crystal	symmetry	functional	bulk modulus [GPa]
tantalum tungsten molybdenum nitride TaW$_{2}$MoN$_{4}$	Amm2	PET-MAD-S 1.6 (machine-learned potential)	295